Task: estimate the r2SCAN-D4//ωB97X-D3(BJ) result for dissociative electron attachment to gas-phase B2(OH)4 yielding H⁻ and HOB(OH)B(O)OH (parent molecule: tetrahydroxydiboron) (remark: not checked against measurements).
Answer: minimum energy thermochemically required for the reaction at 0 K 3.50 eV

Task: estimate the PBEsol + Boltzmann transport with a constant relaxation time result for SrNi2As2 (#139) (r2SCAN structure) (remark: the same calculation in r2SCAN missed its lab check on Hall coefficients for a constant mean free path; so anisotropic that a polycrystal's value can lie far from the mean).
Answer: 295 K ordinary Hall coeff. (low field, B along a, − for electrons, + for holes) 1.18 ×10⁻¹⁰ m³/C, RH (ordinary, B → 0, B ∥ c, T = 295 K, negative if electron-like) -1.08 ×10⁻¹⁰ m³/C and ordinary Hall coefficient R0 in the weak-field limit at 295 K, averaged over directions (negative for electron-like carriers) 0.423 ×10⁻¹⁰ m³/C

Task: estimate the r2SCAN with HSE06 band edges result for the Y(Zn) defect in zincite (ZnO) (with the pure elements as reservoirs) (remark: not checked against measurements).
Answer: midgap formation energy -4.96 eV and lowest-formation-energy charge state at midgap 1 e

Q: What does HSE06 ΔSCF on r2SCAN geometries give for an In atom (with a share of the trapped electrons; neighbours O at 2.10, 2.24 and 2.30 Å; nearest metal In at 2.99 Å; 3.11 Å from the defect) at interstitial H (charge -1; as a hydroxyl; nearest metals Zn at 2.4 Å, Ga at 2.4 Å, Zn at 2.7 Å, In at 3.1 Å and In at 3.3 Å) in amorphous InGaZnO4 (remark: not checked against measurements; a learned potential made the glass; metals trap two of the electrons, and in HSE06 such forms are almost never as stable as charge +1; includes a lasting rearrangement of the glass; without the cell's charged background, about 0.2 eV higher per unit of positive charge)?
A: The In 3d chemical shift in binding energy, referenced to the average of all In sites in the defect-free film is 0.36 eV.

Task: estimate the r2SCAN+rVV10 result for the polar Pca2₁ phase of HfO2 with 6.25 cat.% Al and compensating vacancies on 1.56% of O sites, the Al filling adjacent cation planes perpendicular to b in turn (stress-free, Hf30Al2O63 cell, lowest unconstrained path found for polarization reversal in 32 formula units).
Answer: cell volume per cation at the saddle point 33.04 Å^3 and computed energy band gap (at the transition state) 4.68 eV

Task: estimate the RPBE//rev-vdW-DF2 result for the reaction SiBr3I* → SiBr3* + I* on Si-terminated tetragonal WSi2(112) (remark: not checked against measurements; an adsorbate has partly split).
Answer: reaction energy E_rxn, non-interacting separate adsorbates -1.53 eV

Task: estimate the ωB97X-D3(BJ) result for the gas-phase abstraction Rh(cod)Cp + OH → Rh(cyclo[CH2CH2CHCHCH2CHCHCH])Cp + H2O (cod: 1,5-cyclooctadiene).
Answer: bond length r(C–H) (reactant 1, reacting bond) 1.10 Å, C-H Mayer BO (reacting bond, reactant 1) 0.93, Hirshfeld charge q_Rh in reactant 1 0.35 e and partial charge on the reacting carbon atom of the first reactant (Hirshfeld) -0.08 e

Task: estimate the r2SCAN result for an H atom (neighbours Ga at 1.62 Å (which has 4 O); nearest O at 2.63 and 2.84 Å) at an O vacancy holding one H (charge +1; as H on metal; the missing O was bonded to 1 In and 2 Ga; nearest metals Ga at 1.8 Å, In at 2.2 Å, Ga at 2.3 Å, Ga at 3.4 Å and Ga at 3.7 Å) in a-In-Ga-O (cation ratio In:Ga = 1:5) (remark: such values missed their lab check, which had only other elements; a learned potential made the glass).
Answer: ²H C_Q 0.063 MHz and asymmetry ηQ of the quadrupole coupling tensor 0.13

Task: estimate the r2SCAN ΔSCF on r2SCAN+rVV10 geometries result for a surface Zr atom (bonded to 6 O, and to O of the adsorbate; 1.8 Å below the adsorbate-free surface's top heavy atom) beside reacted acetylacetone (enol) (split into C5H7O2 (on Zr) and H (on O)) on surface-hydroxylated m-ZrO2(-111) (4.5 OH_br/nm²) (coverage 0.75 per nm²) (remark: its lab check passed, but had no case like this; other products may be lower; less sure for a transition metal in a compound).
Answer: Zr 3d5/2 BE shift from the substrate signal 0.12 eV, initial-state component of the Zr 3d5/2 binding energy shift with respect to the substrate line 0.07 eV and final-state (screening) contribution to the Zr 3d5/2 binding energy shift from the substrate line 0.05 eV

Q: What does rev-vdW-DF2 give for the reaction NH* + O* → OH* + N* on Si-terminated CoSi2(111) precovered with 5.4 SiCl per nm² (1.12 nm² cell) (remark: this method missed its lab check on clean surfaces' barriers; the products may have a lower form, or attract; only an estimate, as no saddle converged; the top lies below the separated reactants or products)?
A: The reverse activation barrier from the separately adsorbed products is -0.27 eV.

Q: What does RPBE//r2SCAN+rVV10 give for initially clean Ni(100) after adsorption of 12.5 N atoms per nm² (0.96 nm² cell) (remark: a lower structure may exist; a rebuilt layer, which a real surface needn't reach; its electronic state is in doubt; r2SCAN+rVV10 missed its lab check on level shifts; the slab may be too thin)?
A: The electronic work function is 4.58 eV and the modification-induced work function change, ΔΦ is -0.20 eV.

Q: What does HSE06 give for the C(Zn) defect in zinc-blende ZnTe?
A: The dNN(C–Te) at q = +2 is 2.25 Å, the Δr(C) from the lattice site, q = +2 is 0.03 Å, the dNN(C–Te) at q = +1 is 2.32 Å, the Δr(C) from the lattice site, q = +1 is 0.02 Å, the dNN(C–Zn) at q = -2 is 1.92 Å and the Δr(C) from the lattice site, q = -2 is 2.55 Å.

Task: estimate the scalar-relativistic r2SCAN result for a free pair of neutral aluminum and indium atoms (lowest electronic state found).
Answer: highest occupied molecular orbital energy at a separation of 0.2 Å -4.49 eV, highest occupied molecular orbital energy at a separation of 0.25 Å -5.07 eV, highest occupied molecular orbital energy at a separation of 0.3 Å -5.87 eV, highest occupied molecular orbital energy at a separation of 0.35 Å -7.36 eV, highest occupied molecular orbital energy at a separation of 0.4 Å -6.99 eV and highest occupied molecular orbital energy at a separation of 0.45 Å -6.43 eV

Task: estimate the transition-state theory on r2SCAN+rVV10 result for the reaction Hf(NMe2)4 → Hf(NMe2)3* + NMe2* (Hf(NMe2)4 = tetrakis(dimethylamido)hafnium) at a full inhibitor layer of aniline (bound by aniline → C6H6N* + H*; 4.5 per nm²) on bare C54-TiSi2(001) (1.57 nm² cell, gas at 10 Pa) (remark: not checked against measurements; from a constrained structure, not a true saddle; other bonds change too; the slab has a lower form; with estimated vibrations).
Answer: log10(A / s⁻¹) for the reaction from the adsorbed state at 250 °C 8.1 and log10(k/s⁻¹) from the adsorbed state at 250 °C -37.4

Task: estimate the r2SCAN+rVV10//rev-vdW-DF2 result for Ir(CH2CHCH2)3(ads) on Ir(211) (remark: the same calculation in rev-vdW-DF2 missed its lab check on binding energies).
Answer: harmonic Gibbs free energy of adsorption at 10 Pa and 200 °C -4.89 eV, harmonic Gibbs free energy of adsorption at 10 Pa and 300 °C -4.58 eV and harmonic Gibbs free energy of adsorption at 10 Pa and 400 °C -4.27 eV

Q: What does DD-r2SCAN give for the Mo(Hf) defect in monoclinic HfO2 (#14) (in its lowest form at each charge) (remark: the supercell may bias an open shell's anisotropy; not checked against measurements)?
A: The lowest eigenvalue of the elastic dipole tensor in charge state +1, with the Fermi level at the VBM (positive for lattice expansion) is -10.7 eV, the P2 (principal elastic dipole components ordered P1 ≤ P2 ≤ P3, positive = expansive), q = +1, EF = E_VBM is -5.7 eV and the P1 in the +1 charge state for EF = Ev (elastic dipole principal values ordered P1 ≥ P2 ≥ P3, positive for dilatation of the crystal) is -3.8 eV.